Computed values

revPBE gives Fe2TiO4 in Imma a spin moment of Fe of 3.29 μB. Experiment gives Fe2TiO4 (phase not stated) an ordered moment of 4.2 μB (for Fe, 4.2 K). DFT (r2SCAN) predicts that scheelite-type SrMoO₄ in I4₁/a has a lattice constant c of 11.975 Å. Measurements on it find a = 5.38, c = 11.98 Å (H0_4 type).